Calculated properties

Q: What does r²SCAN+rVV10 give for a reconstructed, initially clean β-Si₃N₄(0001) slab with 3 Cl substituted for each of 1.3 N atoms per nm² (surface unit cell of 1.50 nm²) (remark: a rebuilt layer, which a real surface needn't reach; from a provisional projection)?
A: The pre-modification mean ICOHP of the back bonds to N that survive, at surface Si that becomes bonded to 1 added Cl is -7.50 eV and the mean ICOHP of the intact Si–N back bonds after modification, for surface Si bonded to 1 added Cl is -7.94 eV.

Task: estimate the r²SCAN+rVV10//rev-vdW-DF2 result for the reaction SiC* → C* + Si* on Si-terminated CoSi2(111) (remark: not checked against measurements; the surface itself rearranges).
Answer: surface reaction energy ΔE, each adsorbate in its own cell 0.56 eV

Task: estimate the CCSD(T) with measured sublimation enthalpies and rev-vdW-DF2's formation energy of the solid result for the reaction 3 Ir(EtCp)(cod)(g) + 5/3 Si3H8(g) → Ir3Si5(s) + 3 cyclo[C(CHCH3)CHCHCHCH](g) + 3 CHCCCH(g) + 6 C2H2(g) + 103/6 H2(g) (cod: 1,5-cyclooctadiene).
Answer: change in enthalpy on reaction, ΔH, at 298 K 23.64 eV

Q: What does RPBE ΔSCF on r²SCAN+rVV10 geometries give for a Si atom (in H4NSi3; bonded to H and N, and to 2 Ir of the surface) of reacted trisilylamine (split into H4NSi3 (on Ir and O) and 5 × H (on Ir)) on Ir(111) surface with a 1/4 ML (2×2) oxygen overlayer in fcc hollow sites (adsorbed at a surface density of 0.98 × 10¹⁴ per cm²) (remark: its lab check passed, but had no case like this; other products may be lower)?
A: The Si 2p3/2 binding energy (referenced to the Fermi level, calibrated to one measured line) is 100.53 eV.

Q: What does HSE06 on r²SCAN geometries give for an O atom (bonded to 4 In; 2.73 Å from the defect) at an O vacancy holding one H (charge +1; as H on metal; the missing O was bonded to 3 In; nearest metals In at 1.9 Å, In at 2.2 Å, In at 2.8 Å, In at 3.3 Å and In at 3.6 Å) in amorphous 10:1:1 indium-gallium-zinc oxide (remark: such values missed their lab check; a learned potential made the glass)?
A: The ¹⁷O quadrupolar coupling constant C_Q is 2.44 MHz.

Q: What does LDA on r²SCAN+rVV10 geometries give for V_O at the 180° (110) DW in polar o-phase Hf₀.₅Zr₀.₅O₂ (Pca2_1) (with the tetragonal pattern reversed and the polar layers in register, cations ordered in planes that alternate along c, charge +2, defect at (0.25, 0.75, 0.25) of the non-polar parent's cell, 3-fold O site, one defect per 74 Å² of wall, wall moving with oxygen crossing the cation plane) (remark: not checked against measurements; depends on the cell's width; a lower path may be missing; uncorrected for its images' field, which can attract the wall)?
A: The energy barrier for the domain wall to step through the defect in the easier direction is 0.265 eV, the domain-wall step barrier through the defect, harder direction is 1.066 eV, the ΔE_barrier for the DW to pass the defect, overall, easier direction is 1.003 eV and the overall barrier to wall passage through the defect, higher-barrier direction is 1.066 eV.

Q: What does r²SCAN+rVV10 give for the reaction Ti-O + H2O → Ti-OH + H-O of one molecule with one Ti-O bond in amorphous TiSi2O6 (at one 1.8 Å bond picked as typical, with the attacked Ti bonded to 5 O, and the leaving O to 1 Si and 1 Ti at an angle of 123° to the bond) (remark: a learned potential made the glass)?
A: The theoretical band gap E_g at Γ of the pristine host (no molecule present) is 3.83 eV and the theoretical band gap E_g of the simulation cell (Γ point, pre-reactive complex) is 3.80 eV.

Q: What does rev-vdW-DF2 with HSE06 band edges give for C on Se's site in Ge4Se3S (P-1) (an ordered alloy, on the 2i site with 3 Ge neighbours at a mean 2.57 Å, with the pure elements as reservoirs) (remark: not checked against measurements)?
A: The E_form (E_F at midgap) is 3.26 eV and the equilibrium charge state for a mid-gap Fermi level is -2 e.

Task: estimate the HSE06-D3//r²SCAN+rVV10 result for adsorbed CF₃CH₂OH on alpha-cristobalite SiO₂(101), 4.9 single SiOH/nm² (undissociated, 0.61 molecules/nm²) (remark: the same calculation in r2SCAN+rVV10 missed its lab check).
Answer: adsorption energy (negative if bound) -0.71 eV

Q: What does RPBE ΔSCF on r²SCAN+rVV10 geometries give for a Br atom (in Br3Si; bonded to Si, and to Ni of the surface) of reacted SiBr4 (split into Br3Si (on Ni and Si) and Br (on Si)) on clean NiSi(010) surface (indexed in Pnma with b as the shortest axis) (adsorbed at a surface density of 0.89 × 10¹⁴ per cm²) (remark: not checked against measurements; the thin slab distorts; the surface is metastable, as it has a lower form; other products may be lower)?
A: The Br 3d5/2 core-electron binding energy shift (ΔCEBE) relative to Br bound to Si in an isolated SiBr₄ molecule once the adsorbate-free substrate's work function is added is -2.18 eV.

Q: What does B3LYP-D4/C-PCM give for the aqueous cleavage of the Si-Si bond of Si(OH)3-SiH3 (a cluster model of silicon) by water (1 further explicit water, in pure water, associative path) (remark: this method missed its lab check)?
A: The G(top) − G(bottom) at 25 °C for the two points that set the ωB97M-V barrier is 130.4 kJ mol⁻¹.

Task: estimate the harmonic transition-state theory on optB88-vdW//rev-vdW-DF2 result for the reaction Sc(C₂H₅)Br₂* + H* → ScBr₂* + C₂H₆* on the Al/Sc-terminated Al₃Sc(111) surface (remark: the same calculation in rev-vdW-DF2 missed its lab check on barriers; the saddle is only one stage's, and another may be higher; DFT didn't follow the whole path).
Answer: log10 of the forward rate constant in s⁻¹ at 200 °C, per site at unit coverages 5.0, log10 of the forward rate constant in s⁻¹ at 300 °C, per site at unit coverages 6.4, log10 of the forward rate constant in s⁻¹ at 400 °C, per site at unit coverages 7.5 and log10(k_rev/s⁻¹) at 300 °C, per site at unit coverages 7.0

Task: estimate the B3LYP-D4/C-PCM result for the second transition state for cleavage of the Si–Ge bond in the SiGe cluster model Si(GeH₃)F₂-GeH₃ by OH⁻ in water (3 further explicit waters, etchant at 1 mol/L, associative path; at this point: Si-Ge breaks).
Answer: Si–Ge_LG distance (LG: leaving group) 3.222 Å and magnitude of the imaginary frequency ν‡ 32 cm^-1

Q: What does rev-vdW-DF2 give for Al(CH₃CH(CH₂)CH₃)I* → Al(CH₃CH(CH₂)CH₃)* + I* on Al-terminated Al₃Ti(110) (remark: this method missed its lab check; the top lies below the separated reactants or products)?
A: The transition-state energy relative to the adsorbed reactant is 0.10 eV.

Task: estimate the B3LYP-D4/C-PCM with no outer waters result for [WO₂(C₆H₄O₂)(OH)(H₂O)]⁻ in aqueous solution (distorted octahedral, singlet, ligand bound by 2 phenolic O; ligand, in any protonation state: catecholate).
Answer: bond length r(O-H) at the H bearing the most positive charge 0.970 Å, ZPE correction 341.5 kJ mol⁻¹ and W coordination number 6

Q: What does rev-vdW-DF2 give for CC(C)CHCHCC on Ru(101̄5) (remark: this method missed its lab check)?
A: The energy of formation from CH₄(g) and H₂(g) is 6.94 eV.

Task: estimate the optB88-vdW//rev-vdW-DF2 result for the reaction Mo(CH2CHCH2)Cp(CO)2* → Mo(cyclo[CCHCHCHCH])(CH2CHCH2)(CO)2* + H* on Mo(110) precovered with 11.4 H per nm² (1.75 nm² surface supercell) (remark: the same calculation in rev-vdW-DF2 missed its lab check on clean surfaces' barriers).
Answer: apparent activation energy relative to the gas-phase reactant -1.20 eV and transition-state destabilization relative to the clean surface, both energies referenced to the gas (positive = less stable) 2.60 eV

Q: What does r²SCAN with semicore states give for an O atom (bonded to 2 Ga and 1 Zn at 1.83 to 2.00 Å) in amorphous InGaZnO₄ quenched at 3 K/ps (undefected host, quenched structure no. 1) (remark: such values missed their lab check; a learned potential made the glass)?
A: The ¹⁷O quadrupolar coupling constant C_Q is 5.13 MHz.

Task: estimate the rev-vdW-DF2 result for SiCl2CH3 adsorbed on W(110).
Answer: Bader charge on the adsorbate (net) -0.47 e, Δφ on adsorption at 1.14 nm² per adsorbate -0.47 eV and highest-frequency harmonic mode of the adsorbate 3034 cm^-1

Task: estimate the r²SCAN-D4//ωB97X-D3(BJ) result for the gas-phase ligand exchange ZnCl2 + Si2H6 → ZnHCl + SiH3SiH2Cl (remark: not checked against measurements).
Answer: enthalpy of reaction at 298 K 23.5 kJ mol⁻¹

Q: What does ωB97M-V//ωB97X-D3(BJ) give for the oxidative addition reaction IrH(CO)₃ + HCl → IrH₂Cl(CO)₃ in the gas phase?
A: The κ_Eckart (highest TS, 100 °C) is 1.4, the κ_Eckart (highest TS, 200 °C) is 1.2, the κ_Eckart (highest TS, 300 °C) is 1.1 and the κ_Eckart (highest TS, 400 °C) is 1.1.

Task: estimate the HSE06 on r²SCAN geometries result for an O atom (bonded to 1 In and 2 Ga; 3.07 Å from the defect) at interstitial H (charge +1; as a hydroxyl; nearest metals Ga at 2.4 Å, In at 2.7 Å, In at 2.7 Å, Ga at 3.0 Å and Zn at 3.3 Å) in amorphous 1:3:2 indium-gallium-zinc oxide (remark: such values missed their lab check; a learned potential made the glass).
Answer: ¹⁷O quadrupolar coupling constant C_Q 5.89 MHz

Task: estimate the B2GP-PLYP-D3(BJ)//ωB97X-D3(BJ) result for dissociative electron capture by gaseous SiF₂ClBr to give SiFClBr + F⁻ (remark: not checked against measurements).
Answer: thermochemical onset at 0 K 3.26 eV

Q: What does r²SCAN with semicore states give for an In atom (bonded to 5 O at 2.05 to 2.51 Å) in amorphous 1:1:2 indium-gallium-zinc oxide (undefected host, quenched structure no. 1) (remark: such values missed their lab check, which had only other elements; a learned potential made the glass)?
A: The ¹¹⁵In quadrupolar coupling constant C_Q is -355 MHz.

Q: What does GGA-PBEsol give for randomly distributed substitutional Al on Ca sites in Al4 Ca1 (I4/mmm, no. 139) (6.0 defects per 100 lattice sites, i.e. 30% of the Ca sublattice) (remark: the lattice partly rebuilt itself on relaxing; a cell changed shape, which a film might not allow)?
A: The N(E_F) is 0.41 states/(eV atom).

Task: estimate the LAK ΔSCF on r²SCAN geometries result for a Hf atom (bonded to 5 O at 2.02 to 2.19 Å and 2 Pt at 2.63 to 3.39 Å; 2.3 Å into the amorphous HfO2 from the electrode's outer plane) in a stack of a-HfO₂ with Pt(111) top and bottom electrodes (remark: atoms' shifts narrowly missed their lab check; one small model of the interface; the stack has a lower, rebuilt form; the oxide's binding energies are probably too high).
Answer: shift in Hf 4f core-electron binding energy (CEBE) on going from HfF₄ gas (vacuum-level zero) to the solid (Fermi-level zero) -9.70 eV

Q: What does B2GP-PLYP-D3(BJ)//ωB97X-D3(BJ) give for gaseous GeCl2(OH2) (name: aquadichlorogermanium) (remark: not checked against measurements)?
A: The vertical ionization energy is 9.87 eV, the adiabatic ionization energy is 9.06 eV, the adiabatic electron affinity for forming the anion as weakly bound fragments is 1.34 eV and the vertical photodetachment energy of the anion (loosely associated fragments) is 2.04 eV.

Q: What does HSE06 give for Na on the Hf site (Na_Hf) in o-HfO₂ (Pca2₁, no. 29) (remark: this charge state isn't settled)?
A: The shortest Na–O bond length, q = +1 is 2.06 Å, the Na displacement from the ideal lattice site, charge state +1 is 0.33 Å, the shortest Na–O bond length, q = -1 is 2.06 Å, the Na displacement from the ideal lattice site, charge state -1 is 0.25 Å, the shortest Na–O bond length, q = -3 is 2.17 Å and the Na displacement from the ideal lattice site, charge state -3 is 0.07 Å.

Task: estimate the optB88-vdW//PBE0-D3(BJ) result for the gas-phase reaction SiCl2 → SiCl + Cl.
Answer: reaction enthalpy at 298 K 429.5 kJ mol⁻¹

Task: estimate the r²SCAN+rVV10 on rescaled PBEsol geometries result for the solute Au on the (111) surface of Ni (Fm-3m) (unreconstructed, with the B step (close-packed, with a triangular microfacet), on the vicinal (332) surface with terraces 11.3 Å wide, one Au per 7.3 Å of step, relative to Au in place of a top-layer Ni atom in the terrace's middle) (remark: not checked against measurements).
Answer: site energy of the solute embedded in the step edge in place of one nickel atom -0.25 eV, site energy of the solute embedded in the lower terrace in place of a top-layer nickel atom at the step foot 0.60 eV, energy of the adatom site at the step, with the extra Ni atom at its bulk chemical potential -0.01 eV and site energy of the solute adsorbed on the terrace, with a bulk reservoir for the extra nickel atom 0.56 eV

Task: estimate the r²SCAN+rVV10//rev-vdW-DF2 result for the dissociation of adsorbed N₂ to 2 adsorbed N atoms on the Si termination of tetragonal WSi₂(112) (remark: the same calculation in rev-vdW-DF2 missed its lab check; the surface itself rearranges).
Answer: transition-state energy relative to the adsorbed reactant 1.02 eV and apparent activation energy relative to the gas-phase reactant 0.89 eV

Task: estimate the PBEsol on HSE06 geometries result for Ni on Si's site in 4H-SiC (P63mc) (4H polytype, charge -1, spin 3/2, on the hexagonal site of Si, about C3v symmetry, nucleus: Si with 4 C at 1.88 to 1.89 Å, 6.17 Å from the atom with the most spin, mean of 3 alike).
Answer: ∫(ρ↑ − ρ↓) dV over the atom's Voronoi cell 0.004 electrons